Simulation summary

N on O's site near the interface of amorphous HfO2 on amorphous InGaZn4O7, 0.7 Å into the amorphous HfO2 from interface 2, at a site bonded to 3 Hf by DFT (r2SCAN) (remark: one site in one model; one charge is only metastable; the defect moves or rebonds away from this site; not converged with the cell's size; its depth differs with its charge; the same calculation in HSE06 missed its lab check) → thermodynamic transition level ε(+4/-1) relative to the valence band maximum of amorphous InGaZn<sub>4</sub>O<sub>7</sub> 1.37 eV
the reaction SiCl2N(CH3)2* → N(CH3)2* + SiCl2* on Ni/Si-terminated NiSi(010) (axes b < a < c) by rev-vdW-DF2 → breaking N-Si bond distance at the TS 2.36 Å, magnitude of the imaginary vibrational wavenumber at the saddle point, slab kept rigid 155 cm⁻¹, transition-state net Bader charge of the adsorbate -0.66 e, ZPE correction to the forward barrier -0.04 eV
β-ZrF<sub>4</sub>(100) + 1 ZrF<sub>4</sub> unit, reaction Zr(NMe3)* + NMe3(g) → Zr(NMe3)2* at the added Zr atom (originally bonded to 6 F), 1.54 nm² surface cell by HSE06-D3(BJ)//r²SCAN+rVV10 (remark: not checked against measurements) → energy of reaction for ligand uptake -1.03 eV
non-crystalline In–Ga–Zn oxide with [In]:[Ga]:[Zn] = 2:3:1, Ga atom (bonded to 5 O; 2.87 Å from the defect) at interstitial H (charge +1; as a hydroxyl; nearest metals Ga at 2.5 Å, In at 2.6 Å, Ga at 2.7 Å, In at 2.9 Å and Ga at 2.9 Å) by HSE06 on r²SCAN geometries (remark: such values missed their lab check; a learned potential made the glass) → C_Q(⁷¹Ga) -18.1 MHz
amorphous La2Si2O7, one N2 molecule by transition-state theory on rev-vdW-DF2 on r²SCAN+rVV10 geometries (remark: not checked against measurements; a learned potential made the glass; uncertain by an order of magnitude or more; a real film may be far more permeable; in some cells a lower path may be missing, or what the saddle joins is unconfirmed, or the top is approximate, as no saddle converged, or the barrier is only a lower bound for its path, or one of the path's saddles is unconfirmed, so the barrier may be too low) → median log10 gas permeability over 5 cells (mol·m⁻¹·s⁻¹·Pa⁻¹, dilute limit, 25 °C) -55.9, median log10 gas permeability over 5 cells (mol·m⁻¹·s⁻¹·Pa⁻¹, dilute limit, 200 °C) -41.0, median log10 gas permeability over 5 cells (mol·m⁻¹·s⁻¹·Pa⁻¹, dilute limit, 400 °C) -33.5, median log10 gas permeability over 5 cells (mol·m⁻¹·s⁻¹·Pa⁻¹, dilute limit, 900 °C) -25.7
borosilicate glass with an atomic ratio B:Si = 4:15 (modeled as Si<sub>30</sub>B<sub>8</sub>O<sub>72</sub>), one CO2 molecule, at one cell's bottleneck, in a ring of 6 Si, 1 B and 7 O atoms, centred 1.88 Å from the nearest atom of the undisturbed glass, closest contact C to O 2.43 Å by r²SCAN on r²SCAN+rVV10 geometries (remark: not checked against measurements; the glass is a bond-switching model) → activation energy of permeability (peak of the lowest-barrier path across the glass, gas-phase reference) 1.35 eV, energy barrier for diffusion along the easiest path through the glass (highest point minus lowest-energy site) 1.54 eV
interstitial C at the Σ5 (310)[001] symmetric tilt grain boundary in bcc Mo, GB doped with 1 C per 0.31 nm², tension along z (GB normal) at 0 K, ε<sub>xx</sub> = ε<sub>yy</sub> = 0, 52-site bicrystal, min. width 5.2 Å, inter-GB distance 13 Å, ε<sub>zz</sub> referred to the undoped bicrystal length, σ<sub>zz</sub> > 0 for tension by DFT-PBEsol → normal stress σ<sub>n</sub> (ε = 13.5%) 31.1 GPa, normal stress σ<sub>n</sub> (ε = 15%) 30.3 GPa
gaseous CF3CH2CHF2, name: 1,1,1,3,3-pentafluoropropane by binary-encounter-Bethe (BEB) theory on G0W0 levels//ωB97X-D3(BJ) (remark: this method missed its lab check) → maximum total electron ionization cross section σ<sub>max</sub> 11.4 Å²
the first transition state in the aqueous cleavage of the Sn-O bond of Sn(OH)3-OSn(OH)3 (a cluster model of SnO2) by HF with H3O⁺, 3 further explicit waters, etchant at 1 mol/L, its parts already together, a path on which the metal first binds the new group; at this point: Sn-F forms and 2 H transfers by B3LYP-D4/C-PCM → d(Sn–O) for the bond to the leaving group 2.159 Å, imaginary frequency magnitude 52 cm⁻¹, forming Sn–F bond distance 3.171 Å, angle between the forming bond and the leaving-group bond 90 deg
PtSi [#62], (001) surface, MnP-type structure, axes b < a < c, 17.9 Å slab, cut between atomic planes 0.98 Å apart, with Si outermost on both sides, reconstructed in a cell of 5.61 × 7.22 Å by DFT (r2SCAN) (remark: in r2SCAN the structure is unstable, or nearly so, even before it's strained) → work function φ 5.00 eV [experiment: PtSi (Pnma): work function = 5.4 eV (approximate mid-value of reported values)]
amorphous Ga2O3, O atom (bonded to 3 Ga; 3.04 Å from the defect) at an O vacancy (charge +2; the missing O was bonded to 3 Ga; nearest metals Ga at 2.1 Å, Ga at 2.2 Å, Ga at 3.0 Å, Ga at 3.1 Å and Ga at 3.3 Å) by LAK on r²SCAN geometries (remark: such values missed their lab check; a learned potential made the glass) → nuclear quadrupole coupling constant C_Q of ¹⁷O 3.53 MHz
4H-SiC [#186], As-F pair (As<sub>Si</sub>–F<sub>C</sub>), 4H polytype, charge +1, spin 1/2, on the hexagonal site of Si and the quasi-cubic site of C, about C1 symmetry, nucleus: C with 3 Si at 1.87 to 1.89 Å and 1 As at 2.00 Å, 4.96 Å from the atom with the most spin by hybrid DFT (HSE06) → smallest-magnitude principal value of the ¹³C hyperfine tensor 35.8 MHz, principal ¹³C hyperfine coupling constant of intermediate magnitude 35.9 MHz, A(¹³C) principal value (largest in magnitude) 49.2 MHz, part of the ¹³C hyperfine constant a<sub>iso</sub> due to core-electron spin polarization -4.38 MHz
initially adsorbate-free p(2×2) asymmetric-dimer Si(100) slab with F added at an areal density of 13.5 nm⁻², one impact of a neutral 15 eV Ar atom, 0° incidence, aimed 0.1 Å from the midpoint of the widest opening between the uppermost atoms, line of flight 1.44 Å from a F atom lying 0.5 Å beneath the top and 0.89 Å from a Si atom lying 3.5 Å beneath the top, T<sub>slab</sub> = 0 K by r²SCAN molecular dynamics (remark: not checked against measurements; one trajectory, not a mean) → final count N<sub>broken</sub> of broken slab bonds 0.00
atomic N adsorbed on bare anatase TiO2(001), coverage of 0.78 nm⁻² by ωB97M-V//r²SCAN+rVV10 (remark: not checked against measurements; the real surface's reconstruction is left out; the surface is metastable, as it has a lower form; a bond of the surface opens) → E<sub>ad</sub> (negative values indicate attraction to the surface) -2.52 eV, binding energy relative to ½ N<sub>2</sub> (negative = more stable than ½ N<sub>2</sub>) 2.49 eV
rhombohedral YOF [R-3m], C on O's site, in the growth that favours it most, with chemical potentials relative to the elements of -0.14 eV for C and -5.94 eV for O by r²SCAN with HSE06 band edges (remark: an unsure finite-size correction; not checked against measurements) → formation energy at the VBM for charge state +5 -9.54 eV
N_O + H near the interface of amorphous Al<sub>2</sub>O<sub>3</sub> on amorphous In<sub>3</sub>GaZn<sub>2</sub>O<sub>8</sub>, in the amorphous In<sub>3</sub>GaZn<sub>2</sub>O<sub>8</sub>, 2.4 Å away from interface 1 by TASK (remark: one site in one model; a metastable level in HSE06; the glass itself may hold the carrier; the passivant doesn't stay bonded at the defect; includes a wider rearrangement of the stack; the same calculation in HSE06 missed its lab check) → thermodynamic transition level ε(+2/+1) relative to the valence band maximum of amorphous In<sub>3</sub>GaZn<sub>2</sub>O<sub>8</sub> 0.25 eV
layered hexagonal (held flat) AlN with Mg on 12.5% of the cation sites and Zr on 12.5% of the cation sites, with the dopants filling adjacent basal planes in turn, Al<sub>36</sub>Mg<sub>6</sub>Zr<sub>6</sub>N<sub>48</sub> cell at its equilibrium lattice parameters by DFT (LDA) (remark: not checked against measurements) → lattice parameter a 3.398 Å, c-axis lattice parameter 4.168 Å
non-crystalline In–Ga–Zn oxide with [In]:[Ga]:[Zn] = 3:2:1, O atom (bonded to 3 In and 1 Ga; to 2 In and 1 Zn without the defect; 3.96 Å from the defect) at an O vacancy (charge +2; the missing O was bonded to 1 In and 2 Ga; nearest metals In at 1.9 Å, Ga at 2.2 Å, Ga at 2.7 Å, Ga at 3.4 Å and Ga at 3.5 Å) by LAK on r²SCAN geometries (remark: such values missed their lab check; a learned potential made the glass; includes a lasting rearrangement of the glass; the sign means little, as η is near 1) → nuclear quadrupole coupling constant C_Q of ¹⁷O 2.04 MHz
Ga-doped rutile TiO<sub>2</sub> with 2 Ga replacing Ti and 1 O vacancy per 8 formula units, lowest-energy configuration found, (110) film epitaxially strained to SnO<sub>2</sub>, space group P1, axes of the ideal rutile cell with a ≤ b by DFT-PBEsol (remark: not checked against measurements; for one orientation of the dopants; the film keeps a shear from its dopants' order) → lattice parameter a 4.550 Å, b lattice parameter 4.589 Å, c-axis lattice constant 3.212 Å
V_O + 2 H near the a-ZrO<sub>2</sub>/a-SiO<sub>2</sub> interface, in the amorphous ZrO<sub>2</sub>, 0.3 Å away from interface 1 by DFT (r2SCAN) (remark: one site in one model; shallow levels aren't counted; the passivant doesn't stay bonded at the defect; a nearby site is lower; a lower state of another sort isn't counted) → lowest-formation-energy charge state with the Fermi level at the valence band edge of amorphous ZrO<sub>2</sub> 4 e, stable charge state with the Fermi level at the conduction band minimum of a-ZrO<sub>2</sub> -2 e
Cu(iPr-amd) adsorbed on Al-terminated θ-CuAl2(001) precovered with 16.4 H per nm², 1.83 nm² cell, iPr-amd: N,N'-diisopropylacetamidinate by rev-vdW-DF2 (remark: the surface itself rearranges; the layer rearranges into a higher form than its reference, and a lower one may exist; may include a further rebuilding of the surface) → minimum bond length from adsorbed-species copper to surface aluminum 2.53 Å, nearest-neighbour distance from adsorbate Cu to surface Cu 2.55 Å, minimum bond length from adsorbed-species nitrogen to surface aluminum 1.86 Å, longest C-C bond length in the adsorbate 1.53 Å, adsorbate Cu–N bond length 1.99 Å, longest intra-adsorbate C-N bond length 1.50 Å
amorphous In-Ga-Zn oxide (In:Ga:Zn = 4:1:1), O atom (bonded to 2 In and 1 Ga; 3.40 Å from the defect) at an O vacancy (charge +2; the missing O was bonded to 3 In; nearest metals In at 2.3 Å, In at 2.4 Å, In at 2.8 Å, In at 3.6 Å and In at 3.6 Å) by LAK on r²SCAN geometries (remark: such values missed their lab check; a learned potential made the glass; includes a lasting rearrangement of the glass) → nuclear quadrupole coupling constant C_Q of ¹⁷O 3.70 MHz
monoclinic ZrO<sub>2</sub>, C-Y pair (C<sub>O</sub>–Y<sub>Zr</sub>), defect charge +3, O site with CN = 3, C1 point symmetry by RPBE at r²SCAN's lattice → mean separation of the defect's carbon atom from 2 neighbouring oxygen atoms 1.321 Å
CH<sub>3</sub> adsorbed on (211)-oriented iridium after prior adsorption of 1.6 C₅H₅ groups per nm², surface cell area 1.82 nm² by rev-vdW-DF2 → Bader net charge Q<sub>ads</sub> -0.20 e, Δφ on adsorption -0.13 eV, maximum harmonic vibrational wavenumber of the adsorbate 3011 cm⁻¹